DFT results

formula & space group & case & method & average volume per atom [Å3/atom] \\
\hline
Pt$_2$AuCu$_2$Pd$_3$ & C2/m & +3.6% uniaxial strain parallel to [010] & EAM (force field) & 14.3 \\
Ti3Rh & Cmcm & - & HSE & 15.6 \\
Ag5Al4 & Immm & - & EAM (force field) & 16.7 \\
La$_3$Sc$_3$P$_2$As$_3$Sb & Cm & - & HSE & 25.4 \\